Simulation summary

an adlayer of NH3 on Al/Ru-terminated RuAl(110) (1.01 nm² cell) was studied in RPBE//rev-vdW-DF2 (remark: not checked against measurements), where its mean adsorption energy per adsorbate at 1.0 per nm² (negative values mean binding) equals -0.62 eV, its mean adsorption energy per adsorbate at 2.0 per nm² (negative values mean binding) equals -0.56 eV, its mean adsorption energy per adsorbate at 3.0 per nm² (negative values mean binding) equals -0.47 eV, its mean adsorption energy per adsorbate at 3.9 per nm² (negative values mean binding) equals -0.42 eV, its mean adsorption energy per adsorbate at 4.9 per nm² (negative values mean binding) equals -0.30 eV and its mean adsorption energy per adsorbate at 5.9 per nm² (negative values mean binding) equals -0.22 eV.

an adlayer of vtms on Al/Cu-terminated θ-CuAl2(101) (1.41 nm² cell, vtms: vinyltrimethylsilane, SiC5H12) was studied in r2SCAN+rVV10//rev-vdW-DF2 (remark: not checked against measurements; a forced packing, past saturation), where its mean adsorption energy per adsorbate at 3.6 per nm² (negative values mean binding) equals -0.65 eV.

Within r2SCAN+rVV10//rev-vdW-DF2, an adlayer of CH$_{3}$ on the Al-terminated (110) facet of ZrAl$_{3}$ in the D0₂₃ structure (lateral cell area: 1.47 nm²) (remark: not checked against measurements) is found to have a mean adsorption energy per adsorbate at 0.7 per nm² (negative values mean binding) of -2.03 eV, a mean adsorption energy per adsorbate at 2.7 per nm² (negative values mean binding) of -2.01 eV, a mean adsorption energy per adsorbate at 4.1 per nm² (negative values mean binding) of -1.97 eV, a mean adsorption energy per adsorbate at 8.2 per nm² (negative values mean binding) of -1.85 eV and a mean adsorption energy per adsorbate at 9.5 per nm² (negative values mean binding) of -1.78 eV.